Calculated properties

PBE predicts that LiAuTe in Fddd has a calculated maximum bandgap in the neighbourhood of the Fermi energy of 1.260 eV and a calculated energy of the lowest unoccupied state relative to the highest occupied state of 1.260 eV. PBE+D3(BJ) predicts that the (110) surface of β-brass (CuZn) in Pm-3m (12.4 Å thin film) (remark: doubtful: it includes the strain energy of another functional's geometry) has a surface energy γ of 1.82 J/m^2. LDA gives a two-dimensional crystal of Zr2TiSnN4Cl4 in Fmm2 (2 monolayers) (remark: doubtful) a conduction band minimum below the vacuum level of 5.60 eV. PBE+D3(BJ) predicts that a sheet of BiSbSeTe2 in Pm (1 layer) (remark: doubtful) has a conduction band minimum below the vacuum level of 4.66 eV. GFN1-xTB (tight binding) predicts that ordered Ge0.25Si0.75 in P3m1 has a calculated maximum bandgap in the neighbourhood of the Fermi energy of 0.395 eV and a calculated energy of the lowest unoccupied state relative to the highest occupied state of 0.395 eV. r2SCAN+rVV10 gives the (11-20) MgRuN2 surface in R3m (9.8 Å thin film) (remark: doubtful: it includes the strain energy of another functional's geometry) a surface energy γ of 0.79 J/m^2. PBEsol+D3(BJ) predicts that the (001) surface of rutile SnO2 in P42/mnm (8.0 Å film) has an ionization potential of 6.46 eV. Measurements on SnO2 (P42/mnm) find an ionisation energy of 7.9 eV. r2SCAN gives Sr2AlGaSi2H2 in Pm a density ρ of 3.619 g cm⁻³, a mean nearest-neighbour distance of 2.103 Å, an average Al nearest-neighbor distance of 1.735 Å and an average Ga nearest-neighbor distance of 1.741 Å. LDA gives the (10-10) Hf2CN surface in P-3m1 (5.4 Å thin film) an electronic DOS in a window of about ±0.2 eV centered on the Fermi energy of 0.737 states/eV per atom. rev-vdW-DF2 predicts that a two-dimensional crystal of HfSeTe in P3m1 (3 monolayers) has a density of states at the Fermi energy of 0.240 states/eV per atom. PW91 predicts that a neutral indium-on-silver antisite in YAg4In in F-43m (vs. pure elements, 24 atoms/cell) (remark: doubtful: it includes the strain energy of another functional's geometry) has a formation energy E_f of 1.13 eV. r2SCAN gives HfZrTi4N6 in C2/m an electronic DOS in a window of about ±0.4 eV centered on the Fermi energy of 0.394 states/eV per atom. HSEsol predicts that a sheet of BiSb3SeS3Te2 (remark: doubtful: it includes the strain energy of another functional's geometry) has an E_mix (reference: BiSb3Se4Te2 and BiSb3S4Te2 sheets of the same type) of -1.723 meV per atom. PBE predicts that a neutral Al-on-As antisite (site 4 of 4) in Al3As2Sb in P3m1 (36-atom cell) has an average outward displacement of the defect's nearest neighbors of 0.056 Å and a largest host-atom relaxation distance of 0.076 Å. HSE03 gives a sheet of SnPtSSe3 (remark: doubtful) an ionization potential of 6.06 eV. revPBE predicts that ordered Al0.5Ga0.5Sb in P-4m2 has a highest Γ-point phonon frequency of the simulation cell of 313.8 cm^-1 and an energy relative to the composition-weighted average of GaSb and AlSb in their F-43m forms of 3.211 meV per atom.